InGaZnO4:Ta (R3m) at a doping concentration of 7.7×10²⁰ cm⁻³ (6.25% of In replaced), layered Ga/Zn ordering, periodically repeated neutral impurities, r2SCAN lattice of the pure host crystal, spin-orbit coupling not included by LAK on r2SCAN geometries (remark: the same calculation in HSE06 missed its lab check) => c-axis optical effective mass of the undoped host at the same electron density in the rigid-band approximation 0.604 m0, basal-plane (⊥ c) electron conductivity mass of the pristine host under equivalent rigid-band n-type doping 0.456 m0
iPr-dad adsorbed on Co/Si-terminated CoSi2(110), iPr-dad: 1,4-diisopropyl-1,4-diazabutadiene by optB88-vdW//rev-vdW-DF2 (remark: the same calculation in rev-vdW-DF2 missed its lab check) => adsorption energy ΔE_ads (exothermic negative) -2.74 eV, formation energy referenced to gas-phase CH4, NH3 and H2 5.44 eV
the aqueous equilibrium [Al(H2O)6]³⁺ + C2F3O2⁻ ⇌ [Al(C2F3O2)(H2O)5]²⁺ + H2O, ligand, in any protonation state: trifluoroacetate by PBE0-D3(BJ)/SMD//B3LYP-D4 with 12 explicit outer waters (remark: the same calculation in ωB97M-V/SMD missed its lab check; the method's mean absolute error on like measurements is 2.2 log units) => log₁₀ K_bind (25 °C) 3.4
gaseous MoO2(OMe)⁺, cation of: methoxodioxomolybdenum by ωB97M-V//ωB97X-D3(BJ) => GS spin multiplicity 1
beta-Si3N4 (P63/m), Mg on Si's site, charge -2, no free-carrier scattering, 1e20 defects/cm³ by r2SCAN + T-matrix and Boltzmann transport (remark: this method missed its lab check on dopants that give free carriers; the defect's scattering is probably a little low; this method makes the pure crystal's conductivity far too high) => average phonon-defect relaxation rate 1/τ at 2 THz, force-constant change only 0.68 ns⁻¹, average phonon-defect relaxation rate 1/τ at 3 THz, force-constant change only 9.4 ns⁻¹, average phonon-defect relaxation rate 1/τ at 4 THz, force-constant change only 16 ns⁻¹, average phonon-defect relaxation rate 1/τ at 6 THz, force-constant change only 160 ns⁻¹, average phonon-defect relaxation rate 1/τ at 8 THz, force-constant change only 170 ns⁻¹, average phonon-defect relaxation rate 1/τ at 12 THz, force-constant change only 120 ns⁻¹
HfSiO4 (I41/amd, tetragonal), Sb replacing Hf (Sb_Hf), global-minimum configuration found for each charge state by DD-r2SCAN (remark: not checked against measurements) => defect relaxation volume in charge state -1 at E_F = E_VBM 11.0 Å³, relaxation volume ΔV_rel of the -1 charge state, Fermi energy at the conduction band edge 7.1 Å³, strain derivative of the defect formation energy, dE_f/dε, for biaxial tension in the (001) plane, q = -1, E_F at the VBM -225 meV/%, dE^f/dε under [100] uniaxial tension, charge state -1, E_F = E_V -106 meV/%
tetragonal (P42/nmc) Hf0.5Zr0.5O2 doped with 6.25 at.% Ce (cation basis), in-plane lattice fixed to the polar phase's (001) plane at -3% biaxial strain, most stable orientation of this phase, one Hf15Zr15Ce2O64 special quasirandom structure by r2SCAN+rVV10 => average Bader charge of Ce 2.41 e, average Bader charge of Hf 2.73 e, average Bader charge of Zr 2.69 e, average Bader charge of O -1.35 e
reaction between adsorbed NH3 and one fluorine adatom yielding surface-bound NH2 and HF on the Si-terminated (011) face of IrSi (axes chosen so that b < a < c) by rev-vdW-DF2 (remark: this method missed its lab check; no saddle was found on the path; the top lies below the separated reactants or products) => peak energy of the proposed reaction pathway with respect to the separately adsorbed reactants 1.50 eV
Ru (Fm-3m, cubic), Mn substituting for Ru at the (111) coherent twin boundary by RPBE on r2SCAN geometries (remark: not checked against measurements) => segregation energy at the site closest to the fault plane (negative = bound) 0.030 eV, segregation energy at the lowest-energy site near the fault (negative = bound) -0.048 eV
splitting of SiF3–CH3 (a cluster mimicking low-k organosilica) at the Si–C bond by F⁻ in water, 2 extra explicit H2O, [etchant] = 1 M, associative pathway by PBE0-D3(BJ)/SMD//B3LYP-D4 (remark: this method missed its lab check; the change with temperature is unreliable) => log10 of the pseudo-first-order Eyring rate constant per bond in s⁻¹ at 80 °C and 1 mol/L etchant -6.0
N on O's site in amorphous In-Zn oxide (In:Zn = 5:1), charge 0, with N bonded to In at 2.16 Å, In at 2.18 Å, In at 2.32 Å, In at 2.33 Å by DFT-r2SCAN (remark: a learned potential made the glass) => net charge on that N (Bader partitioning) -1.21 e
cyclo-C(CHCH)CHCHCHCHCH_ads at the Mo(110) surface by rev-vdW-DF2 => d(C_ads–Mo_surf), shortest 2.21 Å, longest carbon-carbon bond length in the adsorbate 1.49 Å
an isolated pair of neutral Nb and Te atoms, lowest electronic state found, head-on collision, by centre-of-mass energy by scalar-relativistic ωB97M-V (remark: not checked against measurements) => classical turning point at 1000 eV 0.705 Å, classical turning point at 3000 eV 0.503 Å
gas-phase ReO2F2 fragmenting into ReOF2 and atomic oxygen by ωB97M-V//ωB97X-D3(BJ) (remark: not checked against measurements) => bond cleavage energy at 0 K 5.45 eV
am-InGaZnO4, H atom (neighbours Ga at 1.59 Å (which has 3 O), Zn at 1.84 Å (4 O); nearest O at 2.50 and 2.75 Å) at an O vacancy holding one H (charge 0; as H on metal; the missing O was bonded to 1 In, 1 Ga and 1 Zn; nearest metals Ga at 1.8 Å, Zn at 2.1 Å, In at 2.5 Å, Zn at 2.7 Å and Zn at 3.2 Å) by LAK on r2SCAN geometries (remark: not checked against measurements; a learned potential made the glass; it may ionize in a larger cell; this form is never the stable one in HSE06) => isotropic hyperfine constant A_iso of ¹H 13.1 MHz, principal hyperfine parameter A_ii of ¹H (smallest in magnitude) 9.8 MHz, ¹H A-tensor principal value (middle by absolute value) 10.7 MHz, ¹H hyperfine coupling tensor principal component (largest in magnitude) 18.7 MHz
rutile TiO2 with 2 N for O and 1 O vacancy in 16 formula units, lowest arrangement found, stress-free, space group Cm, the ideal rutile cell's axes a ≤ b by DFT (LDA) (remark: the same calculation in PBEsol on the r2SCAN+rVV10 structure missed its lab check) => ion-clamped dielectric constant in the a direction 7.24, ε^∞_bb 7.24, c-axis electronic dielectric constant 8.67
tetragonal (P42/nmc) ZrO2 doped with 6.25 at.% Ge (cation basis), in-plane lattice fixed to the polar phase's (111) plane at 0% biaxial strain, most stable orientation of this phase, one Zr30Ge2O64 special quasirandom structure by HSE06 on r2SCAN+rVV10 geometries (remark: not checked against measurements) => calculated band gap E_g (counting any defect levels) 5.81 eV
gaseous Mo(Me-amd)2, name: bis(N,N'-dimethylacetamidinato)molybdenum by ωB97M-V//ωB97X-D3(BJ) (remark: not checked against measurements) => vertical ionization energy 5.88 eV, adiabatic ionization energy 5.44 eV
reaction chain-C6* → 2 CCC* on Al/Sc-terminated Al3Sc(111), chain-C6: a chain of bare carbon atoms by harmonic transition-state theory on r2SCAN+rVV10//rev-vdW-DF2 (remark: the same calculation in rev-vdW-DF2 missed its lab check on barriers) => log10 of the forward rate constant in s⁻¹ at 200 °C -2.1, log10 of the forward rate constant in s⁻¹ at 300 °C 0.6, log10 of the forward rate constant in s⁻¹ at 400 °C 2.4, log10 k_b (s⁻¹ per site, unit coverages) at 300 °C -0.3
Si0.5Ge0.5(100)-(2×1), with one H on each dimer atom versus amorphous SiO2 with 4.1 OH per nm², initial uptake of SiHCl3 with no inhibitor, 10 Pa precursor partial pressure by transition-state theory on ωB97M-V//r2SCAN+rVV10 (no better than guessing on published processes) (remark: r2SCAN+rVV10 missed its lab check on sticking probabilities; first steps on ideal surfaces, not a film's selectivity; one patch of a glass that a learned potential made; the limits are for a further step that takes 1 s or no time; the slab has a lower form; this approach missed its lab check on selectivity; uptake on H-terminated SiGe may be too high) => lower limit of log10 of the uptake-rate selectivity for H-terminated SiGe over SiO2 at 400 °C -8.2, lower limit of log10 of the uptake-rate selectivity for H-terminated SiGe over SiO2 at 500 °C -6.8, lower limit of log10 of the uptake-rate selectivity for H-terminated SiGe over SiO2 at 600 °C -5.8, upper bound on the base-10 logarithm of the ratio of the uptake rate on hydrogen-passivated SiGe to that on SiO2 at 400 °C -5.7, upper bound on the base-10 logarithm of the ratio of the uptake rate on hydrogen-passivated SiGe to that on SiO2 at 500 °C -4.7, upper bound on the base-10 logarithm of the ratio of the uptake rate on hydrogen-passivated SiGe to that on SiO2 at 600 °C -3.9
a-InZnO (In:Zn = 1:1), In atom (bonded to 5 O; 2.65 Å from the defect) at interstitial H (charge -1; as a hydroxyl; nearest metals In at 2.6 Å, In at 2.7 Å, In at 2.7 Å, Zn at 2.9 Å and Zn at 3.1 Å) by DFT-r2SCAN (remark: not checked against measurements; a learned potential made the glass; metals trap two of the electrons, and in HSE06 such forms are almost never as stable as charge +1; includes a lasting rearrangement of the glass; without the cell's charged background, about 0.2 eV higher per unit of positive charge; with the core hole its sign may differ) => initial-state contribution to the In 1s binding energy shift from the average over In atoms in the defect-free film 0.31 eV, initial-state indium 1s core-electron binding energy minus that of the same atom without the defect -0.01 eV
vacancy of N in free-standing monolayer ZrNCl (β) by rev-vdW-DF2 (remark: a further charge may be stable) => equilibrium charge state at midgap 1 e
germanium-doped wurtzite AlN (6.25% of the cation sites) with 2.08% compensating cation vacancies, fully relaxed, one Al44Ge3N48 SQS, lowest unconstrained polarization switching pathway found for 48 f.u. by HSE06 on r2SCAN+rVV10 geometries (remark: not checked against measurements) => ΔE_sw (switching barrier) 77.8 meV per formula unit
am-Ga2O3, O atom (bonded to 3 Ga; 2.52 Å from the defect) at an O vacancy (charge +2; the missing O was bonded to 3 Ga; nearest metals Ga at 2.2 Å, Ga at 2.4 Å, Ga at 2.7 Å, Ga at 3.4 Å and Ga at 3.5 Å) by DFT-r2SCAN (remark: such values missed their lab check; a learned potential made the glass) => ¹⁷O quadrupolar coupling constant C_Q 4.70 MHz, quadrupole asymmetry parameter η 0.26
Pd2NiTe2 (Ibam, orthorhombic), at the r2SCAN equilibrium geometry, lattice constants ordered c < a < b by LAK => resistivity–mean free path product for transport along a, constant-λ approximation 17.6 ×10⁻¹⁶ Ω m², resistivity–mean free path product for transport along b, constant-λ approximation 15.9 ×10⁻¹⁶ Ω m², c-axis ρ₀λ figure of merit in the constant-mean-free-path approximation 17.7 ×10⁻¹⁶ Ω m², ρλ (constant λ, from direction-averaged σ) 17.1 ×10⁻¹⁶ Ω m²
otherwise H-saturated Si(001)(2×1), reaction SiHCl(g) → SiHCl* (addition to dangling bonds; the Si atom bridges the two sites) at the two atoms of one dimer (bare Ge and bare Ge), 2.36 nm² supercell by transition-state theory on r2SCAN+rVV10 (remark: this method missed its lab check on barriers; a barrierless path may exist) => log10 of the rate coefficient in s⁻¹ for crossing the barrier out of the adsorbed state at 400 °C 11.4, log10 of the rate coefficient in s⁻¹ for crossing the barrier out of the adsorbed state at 600 °C 11.7, log10 of the rate coefficient in s⁻¹ for crossing the barrier out of the adsorbed state at 800 °C 11.9, log10 of the rate coefficient in s⁻¹ for crossing the barrier out of the adsorbed state at 1000 °C 12.0
gas-phase reaction HfCpCl3 + HOSiH2OSiH2OH → Hf(OSiH2OSiH2OH)Cl3 + CpH, second reactant: a molecular model of a pair of neighbouring silanols; surface modeled: silica by ωB97M-V//ωB97X-D3(BJ) (remark: not checked against measurements; the new group bends back onto the metal, which a surface may not allow) => ΔH of reaction at 298 K -36.6 kJ/mol, ΔG_rxn (100 °C, 1 bar) -28.9 kJ/mol, ΔG_rxn (200 °C, 1 bar) -26.8 kJ/mol, ΔG_rxn (300 °C, 1 bar) -24.6 kJ/mol, ΔG_rxn (400 °C, 1 bar) -22.5 kJ/mol
clean Si0.75Ge0.25(001)-2×1, band of the antisymmetric Ge-H stretch of GeH3 bonded to Si (one mode per cell) at the reacting site after the step GeH4(g) → GeH3* + H* (at the two atoms of one dimer (bare Si and bare Si)), 2.4 nm² surface cell by DFT-PBEsol (remark: not checked against measurements; the product may have lower forms; rough, from few k-points) => infrared band strength per cell, summed over the two in-plane axes 170 km/mol
N-terminated rock-salt TaN(111) / C11b MoSi2(110) junction, bottom-to-top order, 7:3 surface-cell match, maximum strain 2.6%, 19° twist between close-packed rows of successive crystals by PBEsol + Landauer transport (remark: the same calculation in r2SCAN missed its lab check on sharp joins of pure metals; an idealized interface; sensitive to the cell, as the crystal has few channels) => AR 20.8 fΩ m², mode-averaged reflection probability of electrons injected from the bottom TaN electrode 97.6 %, mean reflection probability, electrons incident from upper MoSi2 68.2 %, Landauer conductance per unit cross-sectional area 0.03977 ×10¹⁵ S/m²
wurtzite GaN (P63mc), Fe on Ga's site next to interstitial H, charge +1, spin 5/2, about C3v symmetry, nucleus: Ga with 4 N at 1.93 to 2.08 Å, 4.29 Å from the atom with the most spin by DFT-HSE06 (remark: the isotropic part lacks core polarization) => ⁶⁹Ga A-tensor eigenvalue of least magnitude 9.74 MHz, intermediate-magnitude principal value of the ⁶⁹Ga hyperfine tensor 9.74 MHz, largest-magnitude principal value of the ⁶⁹Ga hyperfine tensor 16.1 MHz
gaseous VCl2, name: vanadium dichloride by B2GP-PLYP-D3(BJ)//ωB97X-D3(BJ) (remark: not checked against measurements) => vertical ionization energy 9.40 eV, adiabatic ionization energy 9.05 eV, vertical first electron affinity 1.36 eV, adiabatic electron affinity 1.54 eV, anion VDE 1.76 eV
bare Ir(111), C atom (in C8H13Pt; bonded to 3 C) of the adsorbed product of the step Pt(MeCp)Me3 → Pt(MeCp)Me2* + Me*, coverage 0.98 per nm² by PBEsol ΔSCF on r2SCAN+rVV10 geometries (remark: not checked against measurements; the product may have lower forms) => core-level C 1s binding-energy shift (relative to C bonded to 3 C and Pt in gaseous Pt(MeCp)Me3, after adding the adsorbate-free surface's work function) -1.39 eV